Calculated properties

CCl₃F₃Si in C2/m, No. 12, +1.6% strain applied along the [100] axis by HSE06+D3 → longest distance from Cl to its first shell of neighbours 2.009 Å
OsHBr₂Cl₄ in C2/m, No. 12, (100) plane strained biaxially by -2% by HSE06+D3 → longest distance from Cl to its first shell of neighbours 2.270 Å, strain normal to the (100) plane 0.935 %
C10H22Cl4Se2Sn in C2/c, at 2 GPa by HSE06+D3 → longest distance from Cl to its first shell of neighbours 3.213 Å, change in volume -13.66 %
CCl₂F₂ in Fdd2, No. 43, at a pressure of 1 GPa by HSE06+D3 → longest distance from Cl to its first shell of neighbours 1.736 Å, change in volume -11.23 %
C₆H₈Cl₆Cu₂N₄ in P-1, No. 2, (001) plane strained biaxially by -0.8% by r2SCAN+D3(BJ) (remark: not the ground state) → longest distance from Cl to its first shell of neighbours 2.667 Å, strain normal to the (001) plane 0.599 %
C2Cl4N3P in Cmcm by r2SCAN+D3(BJ) → longest distance from Cl to its first shell of neighbours 1.975 Å
C₁₄H₃₀Cl₂N₄O₈ in P1, No. 1, at a pressure of 4 GPa by rVV10 → longest distance from Cl to its first shell of neighbours 1.495 Å, change in volume -12.62 %
Ag₂TeCl₆ in R-3, No. 148, (11-20) plane strained biaxially by -0.5% by r2SCAN+D3(BJ) (remark: doubtful) → longest distance from Cl to its first shell of neighbours 2.931 Å
Ca₂Cs₄Cl₄IBr₃ in Amm2, No. 38, -0.5% strain applied along the [010] axis by HSE → longest distance from Cl to its first shell of neighbours 2.729 Å, mean transverse strain 0.135 %
C₁₆H₄Cl₄N₄ in P-1, No. 2, at a pressure of 1 GPa by HSE06+D3 → longest distance from Cl to its first shell of neighbours 1.702 Å, change in volume -7.502 %
C₁₆H₁₁ClO in P1, No. 1, (001) plane strained biaxially by -1% by r2SCAN+D3(BJ) → longest distance from Cl to its first shell of neighbours 1.735 Å, strain normal to the (001) plane 0.916 %
C12H16Cl2AuN4O2 in P-1, +1.6% biaxial strain in the (001) plane by r2SCAN+D3(BJ) → longest distance from Cl to its first shell of neighbours 2.674 Å, strain normal to the (001) plane -0.964 %
AlYCl₆ in C2, No. 5, (001) plane strained biaxially by -2% by HSE06+D3 → longest distance from Cl to its first shell of neighbours 2.622 Å, strain normal to the (001) plane 0.790 %
GeCl₂Br₂ in C2/c, No. 15, at a pressure of 4.5 GPa by HSE06+D3 → longest distance from Cl to its first shell of neighbours 2.110 Å, change in volume -29.62 %
Sn₂LiCl₅ in P1, No. 1 by GGA-PBEsol → longest distance from Cl to its first shell of neighbours 3.075 Å
C8H12Cl4N4O2V2 in P-1, at 2 GPa by r2SCAN+D3(BJ) → longest distance from Cl to its first shell of neighbours 2.397 Å, change in volume -11.82 %